Computed values

At the DFT (r2SCAN) level, an O atom (bonded to 2 In and 1 Ga; 3.62 Å from the defect) at interstitial H (charge -1; as a hydroxyl; nearest metals Zn at 2.4 Å, In at 2.7 Å, In at 2.8 Å, Zn at 2.9 Å and In at 2.9 Å) in InGaZnO4 in a low-density amorphous state at 4.75 g/cm³ (remark: not checked against measurements; a learned potential made the glass; metals trap two of the electrons, and in HSE06 such forms are almost never as stable as charge +1; includes a lasting rearrangement of the glass; without the cell's charged background, about 0.2 eV higher per unit of positive charge; with the core hole its sign may differ) shows an initial-state O 1s core-level shift (CLS) from the mean O binding energy in the defect-free film of 0.05 eV and an initial-state oxygen 1s core-electron binding energy minus that of the same atom without the defect of -0.13 eV.